DFT results

rock-salt SnP [Fm-3m], (210) surface; GGA-PBEsol; surface energy: 0.7 J/m²
Cr₄C₃N (202̄1) [No. 187], treated as non-magnetic; r2SCAN meta-GGA; surface energy: 3.5 J/m²
Cs₂TiTe₃ (201) [No. 63]; r2SCAN+rVV10; surface energy: 0.2 J/m²
B2 RhAl (110) [No. 221]; GGA-PBEsol; surface energy: 2.0 J/m²
CaCo₂Si₂ (103) [No. 139], treated as non-magnetic; GGA-PBEsol; surface energy: 1.7 J/m²
B2 PdCu (211); r2SCAN meta-GGA; surface energy: 1.8 J/m²
Sr₂AlSbO₆ (100) [No. 225]; r2SCAN meta-GGA; surface energy: 1.4 J/m²
Zr8Tc [R-3], (21-31) surface; r2SCAN meta-GGA; surface energy: 1.8 J/m²
VMn7Co4Zn2Ga2 [P-42m], (111) surface; r2SCAN meta-GGA; surface energy: 2.1 J/m²
Ca3YO4 [Cmmm], (310) surface; r2SCAN meta-GGA; surface energy: 0.8 J/m²
Na₂BeF₄ (010) [No. 40]; r2SCAN meta-GGA; surface energy: 0.4 J/m²
Sr₃CaY₂MgSn₅O₁₈ (101̄) [No. 11]; r2SCAN meta-GGA; surface energy: 1.0 J/m²
B₂NOF₇ (111) [No. 1]; r2SCAN+rVV10 (remark: may be polar); surface energy: 0.3 J/m²
Sc₂SnTe (101̄4) [No. 166]; r2SCAN+rVV10; surface energy: 0.7 J/m²
SrRu₂Rh₂B₄ (130) [No. 81]; r2SCAN meta-GGA; surface energy: 1.9 J/m²
Ca₂ScTaO₆ (010) [No. 2]; r2SCAN meta-GGA (remark: may be polar); surface energy: 1.5 J/m²